First-principles data

At the r²SCAN level, rhombohedral Sc2SCl2 [R-3m, rhombohedral] shows a formation energy of -2.22 eV per atom.

According to r2SCAN+rVV10, monoclinic NaGeSbO5 [C2/c, monoclinic] has a formation energy of -1.86 eV per atom.

According to r²SCAN, Zr2CuAl5 [P4/mmm] has a formation energy of -0.51 eV per atom.

At the r²SCAN level, rhombohedral MgPd6Al8 [R-3, rhombohedral] shows a formation energy of -0.78 eV per atom.

At the GGA-PBEsol level, La2SnSb [Cmcm] shows a formation energy of -1.03 eV per atom.

According to r²SCAN, Cu3Ga [P63/mmc] has a formation energy of -0.11 eV per atom.

At the r²SCAN level, tetragonal Rh3SnB [I4/mcm, tetragonal] shows a formation energy of -0.45 eV per atom.

According to r²SCAN, orthorhombic NaLuTi2O6 [Pmn21, orthorhombic] has a formation energy of -3.30 eV per atom.